Computed values

| Formula | Case | Functional | Remark | TS H···N distance, shorter reacting contact [angstrom] | Reacting H-N distance at the transition state (longer of two) [angstrom] | TS Hf···N distance, shorter reacting contact [angstrom] | Reacting Hf-N distance at the transition state (longer of two) [angstrom] |
|---|---|---|---|---|---|---|---|
| amorphous Si3N4 film surface with NH2 and NH site densities of 4.3 and 4.3 nm⁻², respectively | reaction N-H* + Hf(NMe2)4 → N-Hf(NMe2)3* + HNMe2 (Hf(NMe2)4 = tetrakis(dimethylamido)hafnium) at a full inhibitor layer of acetic acid (bound by AcOH + NH2* → C2H3O2* + NH3; 4.3 per nm²), less one molecule per cell,, 1.16 nm² cell | r2SCAN+rVV10 | one patch of a glass that a learned potential made; the slab has a lower form | 1.26 | 1.38 | 2.16 | 2.79 |